DFT results

compound & symmetry & system & theory & energy relative to the unstrained cell [meV/atom] & mean in-plane stress, positive in tension [GPa] \\
\hline
SnGe2N4 & Imma & +1.5% biaxial strain in the (010) plane & DFT (PBEsol) & 7.279 & 6.889 \\